Simulation summary

## RuO4 on the (0001) surface of ruthenium precovered with 7.9 hydrogen atoms per nm², 1.02 nm² cell
optB88-vdW//rev-vdW-DF2 results
remark: the same calculation in rev-vdW-DF2 missed its lab check on clean surfaces; an adsorbed state may be short-lived; it may split as it lands; a ligand has nearly left the adsorbed molecule
shift in adsorption energy vs. the clean surface (positive if weaker): 0.41 eV

## Ni(iPr-amd)2 adsorbed on Al/Ni-terminated NiAl(110) precovered with 2.4 CH3 per nm², 1.64 nm² cell, iPr-amd: N,N'-diisopropylacetamidinate
r2SCAN+rVV10//rev-vdW-DF2 results
remark: the same calculation in rev-vdW-DF2 missed its lab check on clean surfaces; it binds differently on the clean surface
shift in adsorption energy vs. the clean surface (positive if weaker): 0.76 eV

## HCOO adsorbed on Mo(110) precovered with 2.3 (Cp) per nm², 1.75 nm² cell
RPBE//rev-vdW-DF2 results
remark: the same calculation in rev-vdW-DF2 missed its lab check on clean surfaces; the clean surface's cell may differ in width
shift in adsorption energy vs. the clean surface (positive if weaker): 0.18 eV

## HCHO adsorbed on CH-precovered Ir(111) with 3.9 CH per nm², 1.03 nm² cell
RPBE//rev-vdW-DF2 results
remark: the same calculation in rev-vdW-DF2 missed its lab check on clean surfaces; an adsorbed state may be short-lived
shift in adsorption energy vs. the clean surface (positive if weaker): 0.21 eV

## Rh(CH2CHCH2)3 adsorbed on Rh(111) precovered with 5.7 NH per nm², 1.57 nm² cell
rev-vdW-DF2 results
remark: this method missed its lab check on clean surfaces; it may split as it lands; it binds differently on the clean surface
shift in adsorption energy vs. the clean surface (positive if weaker): 0.56 eV